Calculated properties

At the PET-OMAD-S (machine-learned potential) level, TiNbN2 (space group P-6m2, no. 187) shows an arithmetic mean of the Voigt and Reuss shear moduli of 170.9 GPa, a Hill Young's modulus EH of 424.9 GPa, a C11 of 504.6 GPa, a C12 of 135.2 GPa, a C13 of 141.3 GPa and a C33 of 649.9 GPa.